{"compound": "2H-stacked WSe2 (P63/mmc) in which zirconium substitutes for 4.17% of the tungsten atoms (impurity density 6.7×10²⁰ cm⁻³)", "system": "charge-neutral periodic doped supercell of the layered bulk, at the pristine r2SCAN+rVV10 lattice parameters", "method": "r2SCAN on r2SCAN+rVV10 geometries", "remark": "not checked against measurements", "SOC correction to EV − EF in a rigid-band model of the pristine host at equal hole density [eV]": -0.048}
{"compound": "F-43m AlAs host with carbon incorporated at 1.56% of the arsenic lattice positions (3.4×10²⁰ cm⁻³)", "system": "periodic neutral impurities, r2SCAN lattice of the undoped host", "method": "r2SCAN", "remark": "not checked against measurements", "SOC correction to EV − EF in a rigid-band model of the pristine host at equal hole density [eV]": 0.065}
{"compound": "F-43m CdTe host with antimony incorporated at 3.12% of the tellurium lattice positions (4.5×10²⁰ cm⁻³)", "system": "ordered array of charge-neutral dopants, undoped lattice constants from r2SCAN+rVV10", "method": "r2SCAN", "remark": "not checked against measurements", "SOC correction to EV − EF in a rigid-band model of the pristine host at equal hole density [eV]": 0.107}
{"compound": "cubic ZnS (F-43m) with Br/(Br+S) = 6.25% (1.6×10²¹ cm⁻³)", "system": "periodic neutral impurities, r2SCAN lattice of the undoped host", "method": "r2SCAN", "remark": "not checked against measurements", "SOC correction to EF − EC in a rigid-band model of the pristine host at equal electron density [eV]": 0.000}